crystal, symmetry, case, theory, C_Q(⁷⁵As) [MHz], integrated spin magnetization in the atom's Voronoi volume [electrons]
zinc-blende GaAs, F-43m, "O on As's site next to a vacancy of Ga, charge -1, spin 1/2, about Cs symmetry, nucleus: As with 4 Ga at 2.45 to 2.50 Å, 4.17 Å from the atom with the most spin, mean of 2 alike", PBEsol on HSE06 geometries, 13.0, 0.036